First-principles data

1. InMg2AgTe4 [I-42m]: Boltzmann equation in r2SCAN+rVV10 coherence fraction κ_C/(κ_P + κ_C) at 300 K from r2SCAN BTE calculations 2.87 %, anisotropy factor κ_lat(max)/κ_lat(min) at T = 300 K from the BTE with the r2SCAN meta-GGA 1.07, lattice thermal conductivity along the least conductive direction at 300 K (BTE, r2SCAN) 2.37 W/m-K, r2SCAN BTE mode-averaged phonon linewidth normalized by frequency at 300 K 1.68 %, average lattice thermal conductivity at 300 K from the Boltzmann transport equation with r2SCAN 2.47 W/m-K
2. Y2Te5 [Cmcm]: HSE06+D3 (remark: without scattering by electrons; metallic, and in good metals electrons carry most of the heat; the lattice part leaves out scattering by electrons, so may be too high) lattice thermal conductivity along the a axis at 300 K from the Boltzmann transport equation with HSE06 5.51 W/m-K, BTE-calculated LTC along the b axis at 300 K using HSE06 1.30 W/m-K, HSE06 lattice thermal conductivity κ_lat in the c direction at 300 K from the phonon Boltzmann equation 5.64 W/m-K, largest principal value of the lattice thermal conductivity tensor at 300 K (HSE06, phonon BTE) 5.64 W/m-K, isotropic average of κ_l at 300 K in the absence of isotopic disorder (HSE06 Boltzmann transport calculation) 4.25 W/m-K